Task: estimate the r²SCAN+rVV10 result for the etch step (*CH2)SiF3 + HCl(g) → *CH3 + SiClF3(g) (HCl breaking the last Si-C back bond) on (101)-oriented α-cristobalite SiO2 with 4.9 single surface silanol groups per square nanometer (1.63 nm² slab model).
Answer: ZPE correction to the activation energy from the adsorbed state -0.04 eV, vibrational zero-point correction to the saddle-point energy relative to the infinitely separated reactants 0.01 eV, ZPE correction to the reactant adsorption energy 0.05 eV and ΔE_ZPE (separated reactants → separated products) 0.11 eV

Task: estimate the HSE06 ΔSCF on r²SCAN+rVV10 geometries result for an N atom (in C8H20N2OTa; bonded to 2 C and Ta) of the adsorbed product of the step O-Ta(NtBu)(NEt2)2* + H2O → O-Ta(NtBu)(NEt2)(OH)* + HNEt2 (earlier: Ta(NtBu)(NEt2)3 binds at O-H and loses NEt2 as HNEt2) on hydroxylated monoclinic HfO2(-111), with 2.3 terminal OH and 2.3 bridging OH per nm² (coverage 0.76 per nm²) (remark: its lab check passed, but had no case like this; the product may have lower forms).
Answer: N 1s core-level binding energy (CLBE, from the surface's pre-adsorption vacuum level, aligned to one measured peak) 403.26 eV

Q: What does HISS give for a boron–vacancy defect pair (B_Ge–V_Ge) in zinc-blende Si0.5Ge0.5 (F-43m) (alloy with ordered site occupancy, spin-only moment 1 μ_B at charge state 0, 0 μ_B at charge state -1) (remark: the same atoms are lower as another defect; the spin is unsure; a lower electronic state was found; from an extrapolated curve; such barriers missed their lab check, and real ones can be far lower)?
A: The classical thermal barrier for hole capture from the 1D configuration-coordinate model, starting charge state -1 is 0.12 eV.

Q: What does RPBE//r²SCAN+rVV10 give for the reaction SH* → S* + H* (decomposition of an adsorbed fragment; the group's H moves to a surface As atom that is three or more bonds from its site, and its S atom bonds to a surface Ga atom that is two bonds from its site) at a threefold atom at the trench's edge and the dimer atom that it bears (Ga-SH and As-H) on otherwise clean GaAs(001)-β2(2×4) (2.55 nm² cell) (remark: not checked against measurements)?
A: The reaction energy is 0.76 eV.

Q: What does HSE06-D3(BJ)//r²SCAN+rVV10 give for the reaction O-SiH2(NHtBu)* + H2O → O-SiH2(OH)* + tBuNH2 (co-reactant's ligand exchange; following O-H* + SiH2(NHtBu)2 → O-SiH2(NHtBu)* + tBuNH2; the grafted Si is bonded to one O of the surface) on hydroxylated α-Al2O3(0001), with 15.3 bridging OH per nm² (1.37 nm² cell) (remark: not checked against measurements)?
A: The adsorption energy prior to reaction (negative values indicate binding) is -0.61 eV, the final-state energy with the by-product desorbed, referenced to the isolated reactants is -0.18 eV, the reaction energy ΔE at the best site sampled, with reactants and products at infinite separation is -0.32 eV, the energy of the adsorbed products relative to the separated reactants, prior to desorption is -0.89 eV and the desorption energy E_des of the gaseous product is 0.70 eV.

Q: What does HISS give for interstitial H near the interface of amorphous Al2O3 on SnO(001) (0.2 Å into SnO from interface 1, bonded to 1 O in charge state +1 and to 1 Sn in charge state -1) (remark: one site in one model; shallow levels aren't counted)?
A: The charge state stable throughout the band gap of SnO is 1 e.

Q: What does ωB97M-V/SMD//B3LYP-D4 with no outer waters give for aqueous-phase [Mn(C2H7O7P2)(H2O)4]+ (octahedral, sextet, ligand bound by 2 phosphoryl O, protonated at alcohol O and phosphoryl O ×3; ligand, in any protonation state: 1-hydroxyethane-1,1-diphosphonate)?
A: The HOMO eigenvalue is -9.532 eV, the energy of the lowest unoccupied molecular orbital (which may be diffuse) is 0.417 eV, the ΔE_solv (continuum model) is -375.1 kJ mol⁻¹ and the molecular dipole moment referenced to the center of mass is 19.23 D.

Task: estimate the ωB97X-D3(BJ) result for an intermediate of the gas-phase protolysis Pt(MeCp)(CH3)2I + HI → Pt(MeCp)(CH3)I2 + CH4 (singlet, whose only reacting bonds are the old Pt-C and the new H-C).
Answer: Pt–C distance (bond broken in the reaction) 2.51 Å, Mayer bond order of the Pt–C bond broken in the reaction 0.36, H–I distance (bond broken in the reaction) 2.83 Å, Mayer bond order of the H–I bond broken in the reaction 0.11, separation of the platinum and iodine atoms between which the reaction forms a bond 3.97 Å and Pt–I Mayer BO (bond made in the reaction) 0.13

Task: estimate the r²SCAN-D4/SMD//B3LYP-D4 result for the aq. reaction producing SiF4 + Si(NH2)4 from HF + Si(NH2)3(NHSiF3) (solutes in molecular (undissociated) form, 1 M in pure water, implicit solvation only) (remark: checked against only a few measurements; the continuum hydrates HF too weakly).
Answer: reaction Gibbs energy ΔrG at 25 °C -36.3 kJ mol⁻¹

Q: What does RPBE//r²SCAN+rVV10 give for a neutral Si atom on Sb's site in clean GaSb(110) (1.58 nm² cell) (remark: r2SCAN+rVV10 missed its lab check)?
A: The surface segregation energy from the 6th atomic layer, negative if favorable is 0.71 eV, the segregation energy from the 6th to the 2nd atomic layer, negative if favorable is 0.06 eV, the E(layer 3) − E(layer 6) is 0.09 eV and the layer-6-to-layer-4 segregation energy, negative values favour segregation is 0.00 eV.

Task: estimate the G0W0@ωB97X-D3(BJ)//ωB97X-D3(BJ) result for gaseous ZrF2Cl2 (name: dichlorodifluorozirconium) (remark: not checked against measurements).
Answer: vertical ionization energy from occupied level 7 (counted from the HOMO, degenerate levels as one) 15.9 eV, vertical ionization energy from occupied level 8 (counted from the HOMO, degenerate levels as one) 16.4 eV, vertical ionization energy from occupied level 9 (counted from the HOMO, degenerate levels as one) 25.0 eV, vertical ionization energy from occupied level 10 (counted from the HOMO, degenerate levels as one) 35.8 eV and vertical ionization energy from occupied level 11 (counted from the HOMO, degenerate levels as one) 39.5 eV

Q: What does r²SCAN-D4/SMD//B3LYP-D4 give for the wet-etch step in which aqueous F⁻ breaks the Sn-O bond of the SnO cluster model Sn(OH)-OSnOH (1 M etchant, 3 more waters treated explicitly, bond from the metal to the incoming group forms first) (remark: this method missed its lab check; the change with temperature is unreliable; the metal has fewer neighbors than in many solids, so may react far more easily than its film; the metal may hold too few waters; ωB97M-V's barriers on metals are below measured ones; forms with a further bridge, which can be much lower, were left out)?
A: The log10 k (Eyring, per bond, k in s⁻¹, 80 °C, 1 M etchant) is 9.2.

Task: estimate the optB88-vdW//rev-vdW-DF2 result for CHCCHCHCHC(ads) → CCHCHCHCC(ads) + H(ads) on RuAl(110) with mixed Al/Ru termination (remark: not checked against measurements).
Answer: energy of reaction with all species adsorbed separately 0.23 eV

Q: What does r²SCAN give for interstitial oxygen near the interface between amorphous La2O3 and the underlying amorphous SiO2 (4.4 Å into the amorphous La2O3 from interface 1, bonded to 2 La + 1 Si at charge +2, bonded to 2 La + 1 Si at charge -2, Fermi level at the VBM of amorphous La2O3, against O2 molecules) (remark: one site in one model; the defect moves or rebonds away from this site; its depth differs with its charge; not checked against measurements)?
A: The formation energy, charge state +2 is -1.48 eV.

Q: What does harmonic transition-state theory on RPBE//rev-vdW-DF2 give for the surface reaction SiCl2I(ads) → SiClI(ads) + Cl(ads) on C49-TiSi2(021) with Si termination (lattice parameters a < c < b) (remark: the surface itself rearranges; further bonds break past the saddle)?
A: The log10 of the reverse rate constant in s⁻¹ at 300 °C, per site at unit coverages is 4.2.

Task: estimate the r²SCAN with HSE06 band edges result for a bismuth substitutional on gallium in ordered Ga0.875Al0.125As (F-43m) (chemically ordered alloy, 4a site, 4 As neighbors, mean bond length 2.46 Å) (remark: a charge may not be stable).
Answer: highest stable charge state 2 e

Q: What does rev-vdW-DF2//r²SCAN+rVV10 give for Ag(111) slab, initially bare, with H surface coverage of 3.5 atoms per square nanometre (A = 0.86 nm² per surface cell) (remark: r2SCAN+rVV10 missed its lab check on level shifts)?
A: The work function is 4.80 eV and the Φ(modified) − Φ(unmodified) is 0.07 eV.

Task: estimate the binary-encounter-Bethe (BEB) theory on G0W0 levels//ωB97X-D3(BJ) result for gaseous SbMe2(NEtMe) (name: (ethylmethylamido)dimethylantimony) (remark: this method missed its lab check).
Answer: peak total electron-impact ionisation cross-section 23.2 Å²

Q: What does r²SCAN + T-matrix give for a copper substitutional on silicon in 4H-silicon carbide (P63mc) (4H, Si(h) site, neutral charge state, 3 unpaired electrons) (remark: not checked against measurements; leaves out scattering by the defect's spin or reorientation)?
A: The lowest phonon resonance frequency (sharp or broad resonance) in the scattering phase shifts is 5.3 THz.

Q: What does r²SCAN+rVV10 give for the reaction Mg(C5H5)2(g) → MgC5H5* + C5H5* (dissociative adsorption; MgC5H5 goes to the N atom and C5H5 to the Ga atom) at two top atoms that face each other across a trough (bare Ga and bare N) on clean GaN (10-10) facet (lateral cell area of 1.32 nm²) (remark: crowded by its periodic images; the saddle covers only a later part of the step)?
A: The ΔZPE of the activation barrier, relative to the path's initial state is -0.02 eV and the ZPE contribution to the saddle-point energy relative to the separated reactants is -0.03 eV.

Q: What does PBE0-D3(BJ)//ωB97X-D3(BJ) give for the gas-phase dissociation MnCp(CO)2(PF3) → MnCp(CO)(PF3) + CO (remark: not checked against measurements; the double hybrid and the other functionals disagree; a ground state's spin is unsure)?
A: The D_0 is 2.15 eV.

Q: What does ωB97M-V//ωB97X-D3(BJ) give for the gas-phase abstraction Ni(Me-amd)2 + OH → Ni(CH3NC(CH2)NCH3)(Me-amd) + H2O (Me-amd: N,N'-dimethylacetamidinate) (remark: this method missed its lab check on activation energies)?
A: The enthalpy of activation at 298 K (doublet pathway, from separated reactants) is -65.3 kJ mol⁻¹.

Task: estimate the GGA-PBEsol result for a monoclinic (P21/c) ZrO2 supercell with 12.5 Al atoms per 100 cation sites and 3.12 compensating vacancies per 100 O sites, with the dopants filling consecutive cation planes stacked along [001] of the polar phase (σ = 0, Zr28Al4O62 supercell) (remark: not checked against measurements).
Answer: tr(ε∞)/3 5.00

Q: What does r²SCAN give for a mercury substitutional on indium in indium(III) phosphide (charge state -1) (remark: such values missed their lab check, which had only other elements; one k-point can split like atoms by about 0.3 eV)?
A: The mean initial-state P 2p binding energy shift of 4 atoms at 2.5 Å from the defect centre, relative to the pristine crystal is -0.39 eV and the mean initial-state In 3d binding energy shift of 11 atoms at 4.2 Å from the defect centre, relative to the pristine crystal is -0.30 eV.

Task: estimate the r²SCAN+rVV10 result for polar orthorhombic (Pca21) HfO2 with Sr on 6.25% of the cation sites and Ta on 12.5% of the cation sites (fully relaxed, one Hf26Ta4Sr2O64 SQS, uniform switching through the tetragonal P4_2/nmc structure).
Answer: mean anion displacement relative to the cations 0.548 Å and effective charge per anion over the polarisation reversal path -1.95 e

Q: What does r²SCAN give for a carbon–antimony defect pair (C_Si–Sb_Si) in silicon (net magnetization 0 μB (q = +1), 1 μB (q = 0)) (remark: the pair isn't bound at some charges; such energies were too low in their lab check)?
A: The vertical photoionization energy for electron emission from charge state 0 is 0.50 eV and the vertical emission energy for radiative hole capture at charge state 0 is 0.27 eV.

Q: What does HSE06 at r²SCAN's lattice give for an oxygen–oxygen defect pair (O_As–O_As) in aluminum arsenide (charge +2, C2v symmetry, local vibrational mode: the 3rd highest of 10 found about its light atoms, shared by the defect's O and O) (remark: further local modes may be missing)?
A: The harmonic frequency calculated in the 64-atom host supercell with one k-point is 476 cm-1.

Q: What does HSE06 on r²SCAN+rVV10 geometries give for layered hexagonal (held flat) AlN with Mg on 8.33% of the cation sites and Hf on 8.33% of the cation sites (clamped to the wurtzite phase's (0001) plane at -2% biaxial strain, one quasi-random Al40Mg4Hf4N48 cell) (remark: not checked against measurements)?
A: The energy relative to the wurtzite film is 472.7 meV per formula unit.

Task: estimate the r²SCAN result for titanium diffusion via vacancies in diniobium nitride (P-31m) (substitutional on the Nb site, paired with V_Nb) (remark: not checked against measurements; activation energies built on it missed their lab check).
Answer: migration barrier within the (001) plane 3.12 eV, upper bound on the migration barrier for three-dimensional diffusion 3.61 eV and highest transition-state energy among the impurity hops, referenced to the ground-state impurity–vacancy complex 2.76 eV

Q: What does HSE06 on r²SCAN geometries give for a Ga atom (bonded to 5 O; to 6 O without the defect; 1.90 Å from the defect) at an O vacancy (charge 0; the missing O was bonded to 2 In and 1 Ga; nearest metals In at 1.7 Å, Ga at 1.9 Å, In at 2.4 Å, In at 3.4 Å and In at 3.4 Å) in a-In-Ga-O (cation ratio In:Ga = 2:1) (remark: such values missed their lab check; a learned potential made the glass; it may ionize in a larger cell)?
A: The ⁷¹Ga quadrupolar coupling constant C_Q is -8.5 MHz.

Q: What does HSE06-D3(BJ)//r²SCAN+rVV10 give for the reaction N-H* + NiCp2 → N-Ni(C5H5)* + CpH (first ligand exchange) on β-Si3N4 (0001) surface with NH2 and NH densities of 6.0 and 6.0 nm⁻², respectively (lateral cell area of 1.50 nm²) (remark: not checked against measurements; a second program differs on some of this step's energies)?
A: The energy change on going from the separated reactants to the separated products is 0.84 eV, the ΔE_rxn from the separated reactants to the adsorbed products, prior to desorption is 0.43 eV and the E_des of the gaseous product is 0.41 eV.

Task: estimate the ωB97M-V//ωB97X-D3(BJ) result for the bimolecular gas-phase exchange Ga(C2H5)3 + SiCl(CH3)3 → Ga(C2H5)2Cl + Si(CH2CH3)(CH3)3 (remark: not checked against measurements).
Answer: enthalpy of the singlet transition state relative to the separated reactants at 298 K 106.0 kJ mol⁻¹